Calculated properties

dielectric-dependent r2SCAN hybrid on r2SCAN geometries gives Sb on As's site at the perfect screw dislocation in gallium monoarsenide in #216 (Burgers vector 1/2⟨110⟩, line along ⟨110⟩, core structure: glide set, reconstructed with a double period, one defect per 16.0 Å of line) (remark: the same calculation in r2SCAN missed its lab check in Si) a dislocation binding energy of the defect with charge 0, positive if attractive of 0.36 eV.
DFT-HSE06 predicts that phosphorus incorporated on the carbon sublattice paired with vanadium incorporated on the silicon sublattice in 4H-carborundum in #186 (4H polytype, charge +1, spin 1/2, on the quasi-cubic site of C and the quasi-cubic site of Si, about Cs symmetry, nucleus: Si with 3 C at 1.86 to 1.87 Å and 1 P at 2.17 Å, 3.76 Å from the atom with the most spin, mean of 2 alike) has a net unpaired spin inside the atomic Voronoi polyhedron of 0.005 electrons, a local s-channel spin population (PAW-sphere projection) of 0.001 electrons and a p contribution to the site's PAW-sphere spin magnetisation of 0.003 electrons.
r2SCAN with half a core hole predicts that an O atom (neighbours Ga at 1.82 Å (which has 4 O), Zn at 1.91 Å (4 O), In at 2.13 Å (6 O)) in amorphous oxide with a metal composition of In:Ga:Zn = 3:1:2 (undefected host, quenched structure no. 7, broadening width 1 eV, energies corrected to reproduce the experimental peak in ZnO) (remark: not checked against measurements; a learned potential made the glass) has an O K-edge XAS peak cross-section (1st of 2 peaks) of 0.79 Mb and a σ_abs at O K-edge peak 2 of 2 of 1.27 Mb.
r2SCAN+rVV10 gives HfI₄ adsorbed on clean cubic TaN(100) (distorted) (coverage 0.65 × 10¹⁴ cm⁻², molecular state) (remark: distant slab atoms move, so it may depend on the cell's size; the thin slab distorts; the surface is metastable, as it has a lower form) an adsorbate net charge from Bader analysis of -0.52 e and a work function change upon adsorption of 0.35 eV.
DFT-HSE06 gives an O vacancy near the interface of HfO2 on GaN(0001) (0.8 Å into the amorphous HfO2 from interface 1, the Ga face, (0001), of GaN against HfO2, total charge +1, reaction: H in the O vacancy → the vacancy + H on a nearby anion) (remark: one path at one site in one model; the products have a lower arrangement; not checked against measurements) a back-reaction barrier, E_b,rev of 0.71 eV and an energy change of the reaction (products minus reactants) of 1.27 eV.
r2SCAN+rVV10 gives a single zirconium adatom at an A-type step, with its square microfacet, on Al(111) (remark: this method missed its lab check on metal adatoms; the adatom is metastable, as it's lower once it enters or rearranges the surface) an E_ads(step foot) relative to the gas-phase atom (negative = exothermic) of -5.295 eV.
rev-vdW-DF2//r2SCAN+rVV10 predicts that the reaction O-Sn(NMe2)3* + H2O → O-Sn(NMe2)2(OH)* + HNMe2 (co-reactant's ligand exchange; following O-H* + Sn(NMe2)4 → O-Sn(NMe2)3* + HNMe2; the grafted Sn is bonded to one O and one OH of the surface) on hydroxylated wurtzite ZnO(0001) with 5.6 bridging OH/nm² (periodic surface cell, 1.08 nm²) (remark: not checked against measurements; the polar slab has an unscreened field) has an energy of adsorption before reaction, with negative values for bound states of -1.16 eV, an energy change on going from the separated reactants to the separated products of -0.10 eV, a reaction energy for the lowest-energy site found, between separated reactants and separated products of -0.86 eV, a reaction energy excluding product desorption (separated reactants to adsorbed products) of -1.00 eV and an energy of desorption of the gaseous product of 0.90 eV.
HSE06 on r2SCAN geometries predicts that an O atom (neighbours Ga at 1.89 Å (which has 4 O), Zn at 1.93 Å (4 O), In at 2.02 Å (4 O); 3.0 Å from the defect) at an O vacancy with one H 4.1 Å away (charge 0; as H on metal; the missing O was bonded to 2 In, 1 Ga and 1 Zn; the metals nearest to the vacant site are In at 1.9 Å, In at 2.1 Å, Zn at 2.2 Å, Ga at 3.3 Å and Ga at 3.4 Å) in amorphous InGaZnO4 (remark: not checked against measurements; a learned potential made the glass; it may ionize in a larger cell; this form is never the stable one in HSE06) has a contact hyperfine parameter for O-17 of -37.9 MHz, a smallest-magnitude ¹⁷O A-tensor principal component of -27.2 MHz, a principal ¹⁷O hyperfine coupling constant of intermediate magnitude of -27.6 MHz and a principal ¹⁷O hyperfine coupling constant of largest magnitude of -58.9 MHz.
transition-state theory on RPBE//r2SCAN+rVV10 predicts that the ligand transfer O* + GeF4 → O-GeF3* + F*, which hands F to a top Mo atom (originally bonded to 6 O) on clean α-MoO₃(010) (1.29 nm^2 surface supercell) (remark: not checked against measurements; the slab may be too thin) has a log10 of the rate of passing over the activation barrier in s⁻¹ per available site, gas reactant at 1 Torr, 150 °C of -17.7, a log10 of the rate of passing over the activation barrier in s⁻¹ per available site, gas reactant at 1 Torr, 250 °C of -14.2 and a log10 of the rate of passing over the activation barrier in s⁻¹ per available site, gas reactant at 1 Torr, 350 °C of -11.8.
r2SCAN+rVV10 predicts that the reaction Mg(Me2amd)* + F* → Mg vacancy + MgF(Me2amd)(g) (Me2amd = N,N'-dimethylacetamidinate) at a top Mg atom (originally bonded to 5 F) on MgF₂(110) (1.58 nm^2 surface supercell) (remark: not checked against measurements) has an E_des(etch product) of 5.72 eV.
DFT-r2SCAN gives a Zn atom (bonded to 4 O; 2.98 Å from the defect) at interstitial H (charge -1; as H on metal; nearest metals Zn at 1.7 Å, Ga at 1.8 Å, Ga at 2.7 Å, Zn at 2.8 Å and Zn at 3.0 Å) in Ga-Zn-O in the amorphous phase (Ga:Zn at. ratio 1:2) (remark: not checked against measurements; a learned potential made the glass; usually not the lowest form at this charge; includes a lasting rearrangement of the glass; without the cell's charged background, about 0.2 eV higher per unit of positive charge; with the core hole its sign may differ) a Zn 1s binding energy shift in the initial-state approximation, relative to the Zn mean in the pristine film of 0.01 eV and an initial-state Zn 1s core-level shift (CLS) from the same atom's binding energy in the pristine structure of 0.12 eV.
transition-state theory with Eckart tunneling on ωB97M-V//ωB97X-D3(BJ) gives the gas-phase reaction of MoI₄ with CH₄ giving the oxidative-addition product MoH(CH₃)I₄ (remark: this method missed its lab check on rates; needs a change of spin, so may be far slower; may be far slower at low pressure; a path in another spin may be far faster) a log10 of the high-pressure rate constant k_∞ (cm³ molecule⁻¹ s⁻¹) on the singlet potential energy surface at T = 100 °C of -43.9, a log10 of the high-pressure rate constant k_∞ (cm³ molecule⁻¹ s⁻¹) on the singlet potential energy surface at T = 200 °C of -37.3, a log10 of the high-pressure rate constant k_∞ (cm³ molecule⁻¹ s⁻¹) on the singlet potential energy surface at T = 300 °C of -32.9 and a log10 of the high-pressure rate constant k_∞ (cm³ molecule⁻¹ s⁻¹) on the singlet potential energy surface at T = 400 °C of -29.8.
r2SCAN on HSE06 geometries gives germanium incorporated on the yttrium sublattice paired with silicon incorporated on the yttrium sublattice in cubic yttrium sesquioxide in #206 (charge +1, spin 1/2, on the Y site with 6 O at a mean 2.28 Å and the Y site with 6 O at a mean 2.28 Å, about C1 symmetry, nucleus: Ge with 3 O at 1.82 to 1.89 Å, part of the defect and with the most spin) (remark: this charge is never the stable one; the sign means little, as η is near 1) a C_Q(⁷³Ge) of 20.8 MHz.
LAK on r2SCAN geometries gives the nearest metal to an H on metal at an O vacancy holding one H (charge +1) in amorphous oxide with a metal composition of In:Ga:Zn = 5:1:6 (remark: such values missed their lab check; a learned potential made the glass) a ⁷¹Ga QCC magnitude (C_Q), avg. of 6 sites where the metal is Ga of 16.3 MHz, a smallest absolute ⁷¹Ga NQCC (C_Q) across 6 sites where that atom is Ga of 13.4 MHz, a ⁷¹Ga nuclear quadrupole coupling constant C_Q (largest absolute value, 6 sites with Ga in that position) of 20.2 MHz and a ⁷¹Ga NMR C_Q magnitude spread (1σ, 6 sites where that atom is Ga) of 2.6 MHz.
r2SCAN+rVV10 predicts that the band of the symmetric N-C stretch of CH3 bonded to N (4 modes per cell) at the reacting site after the step Hf(NMe2)4 → Hf(NMe2)3* + NMe2* on Ru(0001), with a quarter layer of O in hcp hollows (2×2) (supercell cross-section 1.0 nm²) (remark: such values missed their lab check in r2SCAN+rVV10; the product may have lower forms) has an intensity-weighted band center in the harmonic approximation of 973 cm⁻¹ and a harmonic vibrational frequency upon H-to-D isotopic substitution of 840 cm⁻¹.
r2SCAN molecular dynamics gives one impact of a neutral 25 eV Ar atom on reconstructed, unterminated β-Si₃N₄(0001) slab (at normal incidence, aiming point 0.1 Å from the highest-lying atom (N), impact line 0.10 Å from top N and 1.47 Å from Si 0.6 Å deeper than the top, slab temperature 0 K, depths taken below the host's highest atom, negative above it) (remark: one trajectory, not a mean) a kinetic energy (KE) of the bombarding particle after 57.2 fs of 0.82 eV, a kinetic energy (KE) of the bombarding particle after 97.9 fs of 0.30 eV, a kinetic energy (KE) of the bombarding particle after 165 fs of 1.14 eV, a kinetic energy (KE) of the bombarding particle after 215.3 fs of 1.31 eV, a kinetic energy (KE) of the bombarding particle after 265.8 fs of 1.31 eV and a kinetic energy (KE) of the bombarding particle after 317.6 fs of 1.34 eV.
r2SCAN+rVV10 predicts that an isolated Cr adatom on graphene has a nearest-neighbour distance to C at the preferred adsorption site of 2.41 Å, an adatom height at the lowest-energy site, relative to the outermost atom of the clean surface of 2.34 Å, a Bader charge at the most stable site of 0.34 e and an abs(μ_spin) on the adatom (Hirshfeld, lowest site) of 5.34 μB.
optB88-vdW//rev-vdW-DF2 predicts that the reaction Zr(C2H5)Cp2Cl* → Zr(C2H4)Cp2Cl* + H* on Al-terminated D023-ZrAl3(110) (remark: the same calculation in rev-vdW-DF2 missed its lab check) has a barrier height from the adsorbed reactant to the transition state of 0.99 eV.
PBEsol (partly with r2SCAN force constants) + T-matrix and Boltzmann transport predicts that Rh on Ga's site in β-Ga2O3 in C2/m (octahedral Ga site, neutral, averaged over directions) (remark: the same calculation in r2SCAN missed its lab check) has a n_defect for a 10% reduction in κ_L at 300 K of 3.1e+20 per cm³.
r2SCAN ΔSCF gives fluorine incorporated on the nitrogen sublattice paired with magnesium incorporated on the gallium sublattice in wurtzite gallium mononitride in #186 (charge -1, atom: N with 3 Ga at 1.88 to 1.92 Å and 1 Mg at 2.02 Å, 2.0 Å from the defect) (remark: such values missed their lab check) a change in nitrogen 1s binding energy from its perfect-crystal value of -1.14 eV, an initial-state contribution to the N 1s core-level shift relative to the perfect crystal of -1.30 eV and a ΔE_B(N 1s) due to final-state effects (vs. the pristine host) of 0.16 eV.
LAK with a full core hole on r2SCAN geometries gives an O atom (of a hydroxyl; neighbours Zn at 1.90 Å (which has 4 O), Zn at 2.03 Å (4 O), In at 2.35 Å (5 O); H at 1.002 Å; 1.0 Å from the defect) at interstitial H (charge +1; as a hydroxyl; nearest metals Zn at 2.5 Å, Zn at 2.5 Å, In at 2.7 Å, In at 3.0 Å and In at 3.0 Å) in In-Zn-O in the amorphous phase (In:Zn at. ratio 1:1) (broadening = 1 eV, energy calibrated to expt. ZnO peak) (remark: such values missed their lab check; a learned potential made the glass) a leading-edge position of the O K-edge XAS at σ_abs = 0.25 Mb of 533.54 eV, an absorption-weighted mean photon energy ⟨E⟩ at the O K edge from 528 to 548 eV of 539.49 eV, an O K-edge NEXAFS peak position (1st of 2) of 535.2 eV and an energy position of oxygen K-edge XANES peak 2 of 2 of 538.4 eV.
binary-encounter-Bethe (BEB) theory on Hartree-Fock orbitals with an ωB97M-V threshold predicts that gaseous Pt(CO)2(py) (name: dicarbonyl(pyridine)platinum) (remark: not checked against measurements) has a maximum total electron ionization cross section σ_max of 23.6 Å² and a peak position of the electron-impact ionization cross section of 81 eV.
r2SCAN ΔSCF predicts that Ga-Zn-O in the amorphous phase (Ga:Zn at. ratio 1:5) (non-defective cell, melt-quench realization 5) (remark: such values missed their lab check; a learned potential made the glass) has an average O 1s − Ga 2p core-level binding energy difference minus that of crystalline β-Ga₂O₃ of -0.14 eV and a change in the average core-level separation E_b(O 1s) − E_b(Zn 2p) compared with the ZnO crystal of -0.25 eV.
r2SCAN with a full core hole gives an O atom (neighbours In at 2.02 Å (which has 5 O), In at 2.05 Å (5 O), In at 2.19 Å (6 O); 2.14 Å from the defect) at an O vacancy (charge +2; the missing O was bonded to 4 In; nearest metals In at 2.3 Å, In at 2.3 Å, In at 2.5 Å, In at 2.7 Å and Ga at 3.8 Å) in In-Ga-O in the amorphous phase (In:Ga at. ratio 2:1) (remark: such values missed their lab check; a learned potential made the glass) an O K-edge NEXAFS onset shift referenced to the same atom without the defect of -0.97 eV and a defect-induced shift of the same atom's O K-edge absorption centroid of -0.10 eV.
HSE06 on r2SCAN+rVV10 geometries gives antipolar orthorhombic Pbca ZrO₂ (coherent with the (101) plane of the polar phase at -1% biaxial strain, in its own most stable orientation) (remark: not checked against measurements) a HOMO offset relative to the polar Pca2_1 film, with levels aligned at the anions of -0.11 eV and a ΔE_CBM vs polar Pca21 film (anion alignment) of -0.12 eV.
RPBE predicts that copper monoiodide in #216 (sheared along [11̄0] on (111), cell otherwise free to relax) has a shear stress based on instantaneous area at a shear strain γ of 21% of 1.86 GPa, a shear stress based on instantaneous area at a shear strain γ of 24.5% of 2.06 GPa, a shear stress based on instantaneous area at a shear strain γ of 28% of 2.19 GPa, a shear stress based on instantaneous area at a shear strain γ of 29.8% of 2.24 GPa and a shear stress based on instantaneous area at a shear strain γ of 30.6% of 2.22 GPa.
HISS predicts that nitrogen in an interstitial position in hafnium zirconate in #7 (total magnetic moment 0 μB for q = -1 and 1 μB for q = -2) (remark: one charge is never the lowest (negative U); such values missed their lab check) has a structural relaxation energy of the q = -1 state from the atomic positions of the q = -2 state of 3.35 eV, a Huang–Rhys factor for lattice relaxation after the charge-state change -2 → -1, evaluated in charge state -1 of 50, an effective phonon energy ħΩ in charge state -1, along the -1/-2 configuration coordinate of 67 meV and an effective phonon energy ħΩ in charge state -2, along the -1/-2 configuration coordinate of 46 meV.
r2SCAN ΔSCF on r2SCAN+rVV10 geometries gives a C atom (in C8H23OSb2Si2; bonded to 3 H and C) of the adsorbed product of the step O-Sb(OEt)2* + Sb(SiMe3)3 → O-Sb(OEt)(Sb(SiMe3)2)* + SiMe3(OEt) (earlier: Sb(OEt)3 binds at O-H and loses OEt as EtOH) on α-cristobalite SiO₂(101) with 4.9 Q³ silanols/nm² (adsorption density 0.61 nm⁻²) (remark: not checked against measurements; the product may have lower forms) an initial-state part of the C 1s shift (relative to C bonded to 3 H and C in gaseous Sb(OEt)3) of 0.62 eV.
r2SCAN+rVV10//rev-vdW-DF2 gives the reaction Al(EtCp)Cl2* → Al(EtCp)Cl* + Cl* on Al-terminated Ni2Al3(10-11) (remark: this method puts whole depositions too far uphill) a reaction energy with each species adsorbed separately of -0.15 eV.
DFT-r2SCAN predicts that tungsten in an interstitial position in cubic lanthanum sesquioxide in #206 (remark: the spin is unsure; a lower state may be missing) has an unpaired electron number in the q = +6 state of 0.0, an unpaired electron number in the q = +5 state of 1, an unpaired electron number in the q = +4 state of 2, an unpaired electron number in the q = +3 state of 3, an unpaired electron number in the q = +2 state of 2 and an unpaired electron number in the q = +1 state of 1.
LAK on r2SCAN geometries gives O-doped InAlP₂ (P4̅m2), 6.25% O_P, 1.4×10²¹ cm⁻³ (non-SOC calculation, ordered alloy host at its undoped r2SCAN lattice constants, periodic neutral impurity array) (remark: not checked against measurements) a calculated lowest maj.-spin in-gap IB mean energy, E − E_VBM of 0.55 eV, a calculated low-energy edge of the first majority-channel impurity band in the forbidden gap, referenced to the valence band edge of 0.25 eV, a calculated lowest majority-spin in-gap IB top above the VBM of 0.63 eV, an occupation of the lowest in-gap majority-spin impurity band of 100 %, an O-projected weight of the lowest spin-majority gap impurity band of 11 % and an oxygen-neighbour weight of the lowest majority-spin impurity band in the gap of 41 %.
PBE0-D3(BJ)/SMD//B3LYP-D4 predicts that the rupture of the Si–N linkage upon H₂PO₄⁻ attack on Si(OH)F₂–NHSiH₃ (a molecular model of silicon nitride) in aqueous media (with 3 extra explicit water molecules and 1 M etchant, via an associative route) (remark: this method missed its lab check; ωB97M-V's Si-N barriers are far below those from measured etch rates) has a Gibbs free energy of activation ΔG‡ at 25 °C for the greatest climb from the reactants or any previously reached minimum of 20.1 kJ mol⁻¹ and a common logarithm of the transition-state theory (TST) rate per bond per second in 1 molar etchant at 25 °C of 9.3.